Simulation summary

With PET-MAD-S 1.6 (machine-learned potential), we obtain for a neutral Nb monovacancy (VNb) in tetragonal Hf2NbAl [P4/mmm] (pure-element reservoirs, 32-atom supercell) a formation energy of 1.85 eV. With GGA-PBEsol, we obtain for a neutral Sc monovacancy (VSc) in monoclinic LaScNi2Sn2 [C2/m] (pure-element reservoirs, 24-atom supercell) a formation energy of 3.09 eV. With r²SCAN+D3(BJ)-ATM, we obtain for a neutral S monovacancy (VS) (site 5 of 5) in trigonal ordered HfSnS2.5Se1.5 [P3m1] (pure-element reservoirs, 48-atom supercell) a formation energy of 4.62 eV. Calculations on a neutral Co monovacancy (VCo) in tetragonal RuRh2Co [P4/mmm] (pure-element reservoirs, 32-atom supercell) with SevenNet-0 (machine-learned potential) yield a formation energy of 0.78 eV. With GGA-PBEsol, we obtain for a neutral In-on-Ga antisite (InGa) (site 2 of 2) in orthorhombic InGa2P3 [Pmn2_1] (pure-element reservoirs, 24-atom supercell) a formation energy of 0.52 eV. With MACE-MPA-0 (machine-learned potential), we obtain for a neutral Mo vacancy in WMoGe2Si2 [P4/mmm] (24-atom cell, from the pure elements) a formation energy of 2.36 eV. With HSE, we obtain for a neutral Te-on-Cd antisite (TeCd) (site 3 of 5) in monoclinic ordered CdS0.2Te0.8 [Cm] (pure-element reservoirs, 30-atom supercell) (remark: doubtful: it includes the strain energy of another functional's geometry) a formation energy of 2.66 eV. With PET-OMat-S (machine-learned potential), we obtain for a neutral Zn vacancy (next to 4 S) in Cd4Zn3S4Se3 [R3m] (42-atom cell, from the pure elements) a formation energy of 3.42 eV.